DFT results

| crystal | symmetry | theory | ω_p [eV] | root mean square (RMS) electron velocity on the Fermi surface [×10⁵ m/s] | product of resistivity and mean free path [×10⁻¹⁶ Ω m²] | lowest Drude plasma frequency [eV] | ħω_p (max) [eV] | ρλ product along the best axis [×10⁻¹⁶ Ω m²] |
|---|---|---|---|---|---|---|---|---|
| Rb5Hg3F12 | P-62m | r²SCAN | 0.50 | 0.66 | 143 | 0.07 | 0.85 | 49.0 |
| Rh4SiB | C2/c | r²SCAN | 4.05 | 3.91 | 12.9 | 3.82 | 4.44 | 11.2 |
| W3Al2Si4 | C2 | r²SCAN | 2.80 | 3.29 | 24.2 | 2.08 | 3.68 | 16.3 |
| Y2Zn3Sn | Pmm2 | r²SCAN | 4.39 | 4.93 | 13.8 | 3.88 | 5.26 | 9.48 |